First-principles data

Compound & Space group & Case & Theory & Result \\
\hline
niobium(IV) oxide & C2/m & under biaxial strain of +2.4% in the (100) plane & r²SCAN & near-Fermi-level density of states (DOS, window half-width ≈ 0.4 eV) 0.255 states/eV per atom; E(ε) − E(0) 10.83 meV/atom; average in-plane stress (tensile positive) 5.397 GPa \\
Fe-Pb compound Fe$_{2}$Pb & P6$_{3}$/mmc & - & BLYP & near-Fermi-level density of states (DOS, window half-width ≈ 0.2 eV) 0.994 states/eV per atom; spin polarization around the Fermi energy -60.79 %; largest on-site spin moment 2.570 μB \\
Fe6ZnSi & P2/m & +0.8% uniaxial strain along [100] & PBE & first-shell Zn bond distance (max.) 3.041 angstrom; avg. transverse strain ε$_{T}$ -0.159 % \\
ZrTaC$_{2}$ (zirconium tantalum carbide) & P4/mmm & - & PBE & near-Fermi-level density of states (DOS, window half-width ≈ 0.4 eV) 0.274 states/eV per atom \\
Zn$_{2}$SSe & P3m1 & - & PBE & lowest zone-center optical phonon frequency (negative if imaginary) 59.34 1/cm; average high-frequency dielectric constant 6.495 \\
titanium disulphide & - & free-standing 2D crystal & PBEsol & heat of formation -1.44 eV/atom \\
Nb2HfCN2 & I4/mmm & - & PBE & heat of formation -1.05 eV/atom \\
PdSe & P42/m & - & MACE-MPA-0 (machine-learned potential) & stiffness matrix element C44 20.33 GPa \\
Ti-Ru-Al compound Ti$_{2}$RuAl$_{3}$ & I-4m2 & under biaxial strain of +1.2% in the (001) plane & r²SCAN & near-Fermi-level density of states (DOS, window half-width ≈ 0.4 eV) 0.489 states/eV per atom \\
Hf-Zr-Sn compound Hf$_{3}$Zr$_{4}$Sn & Pmm2 & under uniaxial strain of +1.5% in the [001] direction & RPBE & calculated electronic band gap 0.00 eV \\
Sr$_{2}$NbTiO$_{6}$ (strontium niobium titanium oxide) & P4/mmm & under 8 GPa & PBEsol & atomic volume 11.9 A^3/atom \\
Zr3N2O3 & Cmc21 & -2% biaxial strain in the (100) plane & PBEsol & first-shell O bond distance (max.) 2.314 angstrom; relative change in the (100) interplanar spacing 1.939 % \\
4H-germanium & P6$_{3}$/mmc & under biaxial strain of +1% in the (0001) plane & GFN1-xTB (tight binding) & lowest zone-center optical phonon frequency (negative if imaginary) 41.56 1/cm \\
HfMoN$_{2}$ (hafnium molybdenum nitride) & P-3m1 & -4.5% biaxial strain parallel to (0001), zero out-of-plane strain & PBE & ⟨d$_{NN}$⟩ 2.167 angstrom; smallest first-neighbour distance of hafnium 2.216 angstrom; first-shell Hf bond distance (max.) 2.216 angstrom \\
hafnium zirconate & P2$_{1}$ & under biaxial strain of +2.4% in the (001) plane & PBEsol & first-shell Hf bond distance (max.) 2.257 angstrom; relative change in the (001) interplanar spacing -1.624 % \\
Mg4SiGe & P4/mmm & +1.5% uniaxial strain along [100] & PBE & lowest zone-center optical phonon frequency (negative if imaginary) 129.7 1/cm \\